Computed values

According to r²SCAN, GaCu2Ni3 in P2/m has a unit-cell parameter a of 3.678 angstrom, a unit-cell edge length b of 3.337 angstrom, a unit cell dimension c of 5.761 angstrom, a volumetric mass density of 9.240 g/cm^3, an average nearest-neighbour interatomic distance of 2.459 angstrom and a mean bond length at the Ni site for 12-fold coordination of 2.513 angstrom. At the r²SCAN level, Sb3Se2 in R-3m (-1.2% biaxial strain in the (0001) plane) shows a unit-cell parameter a of 4.053 angstrom, a unit cell dimension c of 29.78 angstrom, a volumetric mass density of 6.153 g/cm^3, an average nearest-neighbour interatomic distance of 2.860 angstrom, a shortest center-to-vertex distance in the Se coordination polyhedron of 2.865 angstrom and a longest Se bond length in the first coordination shell of 3.419 angstrom.